| compound | space group | system | method | remark | result |
|---|---|---|---|---|---|
| HfO2:Na (Pca2₁, 6.25% cation-site substitution, 4.69% of O sites vacant for charge balance) | - | zero stress, single Hf30Na2O61 SQS, single domain, axis 1 ∥ long axis, axis 3 ∥ P (fluorite reference) | HSE | not checked against measurements; the polar phase is strongly distorted; functionals disagree widely | piezoelectric strain coefficient d33 0.6 pm/V; effective d33,f of a film clamped by its substrate, along c 0.13 pm/V |
| InSb (F-43m) with Si on 3.12% of the In sites (4.5×10²⁰ cm⁻³) | - | periodic array of neutral dopants, at the undoped r2SCAN+rVV10 lattice, no spin-orbit coupling | HSE06 on r²SCAN geometries | not checked against measurements | EF − EC (rigid-band approximation, undoped host at the same electron concentration) 0.979 eV; density of states at the Fermi energy for a rigid-band model of the pristine host with equal electron density 2.5e+21 per eV per cm³ |
| atomic chlorine on Rh(111) | - | chlorine in the energetically favored site, area density 1.8 nm⁻² | rev-vdW-DF2 | - | ν_min(Cl) (lowest of 3 modes, fixed host) 131 1/cm; Cl vibrational frequency (second highest of three modes, frozen lattice) 135 1/cm; highest of three vibrational eigenfrequencies with only the Cl atom free to move 228 1/cm |
| the reaction Mo((CH3)3CN)2(N(CH3)2)2* → Mo((CH3)3CN)2(CH3NCH2)(N(CH3)2)* + H* on Si-terminated Mo5Si3(110) | - | - | rev-vdW-DF2 | - | C–H distance in the transition state, breaking bond 1.60 Å; magnitude of the TS imaginary frequency with the slab atoms held fixed 935 1/cm; q_ads(TS), net Bader charge -1.65 e; ZPE correction to Ea,fwd -0.18 eV |
| amorphous SiO2 with 4.1 OH/nm² | - | band of the O-H stretch of hydrogen-bonded OH bonded to Hf (one mode per cell) at the reacting site before the step O-H* + O-Hf(OH)3* → (O)2Hf(OH)2* + H2O (earlier: HfCl4 binds at O-H and loses Cl as HCl, then H2O replaces the grafted group's Cl with OH, releasing HCl (three times)), cell covering 1.5 square nanometres | rev-vdW-DF2 | not checked against measurements; one small patch, and a learned potential made the glass | IIR per cell (E ⊥ surface) 68 km/mol |
| wurtzite AlN | P63mc | C on N's site next to Hf on Al's site, in its lowest form at each charge | r²SCAN | not checked against measurements | defect relaxation volume in charge state -1 at EF = E_VBM 13.4 Å3; Ω_rel for q = -1 with EF at the conduction-band minimum 6.6 Å3; strain derivative of the defect formation energy, dE_f/dε, for biaxial tension in the (001) plane, q = -1, EF at the VBM -421 meV/%; rate of change of the formation energy with uniaxial-stress tensile strain along [100], q = -1, Fermi energy at the valence band edge, lowest value over orientations -154 meV/%; maximum strain derivative of the defect formation energy over orientations, uniaxial tension along [100], charge state -1, Fermi level at the VBM -143 meV/% |
| reactant complex of the gas-phase abstraction Al(CH3CH(CH3)O)(CH3)2 + CF3 → Al(CH3CH(CH2)O)(CH3)2 + CHF3 | - | spin multiplicity 2 | r²SCAN-D4//ωB97X-D3(BJ) | not checked against measurements | enthalpy at 298 K with respect to the infinitely separated reactants -19.5 kJ/mol |
| reconstructed hydroxylated hexagonal La2O3(0001) with OH groups after adsorption of 5.0 HF/nm² | - | removal of one surface atom as LaF3(g), simulation cell with a 1.20 nm² cross-section parallel to the surface | RPBE//r²SCAN+rVV10 | not checked against measurements; a rebuilt layer, which a real surface needn't reach; an upper bound | removal energy of the most easily removed site found, with surface species providing any ligands 2.61 eV |